DFT results

Compound; Space group; Case; Theory; Remark; Result
monoclinic HfO2; P21/c; Si on Hf's site next to interstitial N, charge +2, spin 1/2, about C1 symmetry, nucleus: O with 1 N at 1.30 Å and 2 Hf at 2.18 to 2.41 Å, 1.3 Å from the atom with the most spin; HSE06 hybrid DFT; -; "Fermi contact hyperfine coupling a_iso of ¹⁷O -22.1 MHz; anisotropic part b of the ¹⁷O hyperfine interaction (A∥ = a_iso + 2b) -37.4 MHz; ¹⁷O quadrupole coupling constant -12.6 MHz; η 0.29; local spin population from Voronoi analysis 0.204 electrons; PAW-sphere s spin population of the atom 0.004 electrons"
monoclinic ZrO2; P21/c; Ru on Zr's site, charge -3, spin 1/2, about C1 symmetry, nucleus: O with 1 Ru at 2.06 Å and 3 Zr at 2.10 to 2.22 Å, 2.06 Å from the atom with the most spin; HSE06 hybrid DFT; this charge is never the stable one; "Fermi contact hyperfine coupling a_iso of ¹⁷O -9.78 MHz; anisotropic part b of the ¹⁷O hyperfine interaction (A∥ = a_iso + 2b) -6.39 MHz; ¹⁷O quadrupole coupling constant -2.37 MHz; η 0.38; local spin population from Voronoi analysis 0.037 electrons; PAW-sphere s spin population of the atom 0.001 electrons"
theta-aluminum(III) oxide; C2/m, No. 12; Mg-N pair (MgAl–NO), charge +1, spin 1/2, on the O site with 3 Al at a mean 1.83 Å and the Al site with 6 O at a mean 1.93 Å, about C1 symmetry, nucleus: O with 3 Al at 1.76 to 1.88 Å, 2.56 Å from the atom with the most spin; DD-PBE0 on HSE06 geometries; -; "Fermi contact hyperfine coupling a_iso of ¹⁷O -8.45 MHz; anisotropic part b of the ¹⁷O hyperfine interaction (A∥ = a_iso + 2b) -4.50 MHz; ¹⁷O quadrupole coupling constant 2.98 MHz; local spin population from Voronoi analysis 0.024 electrons"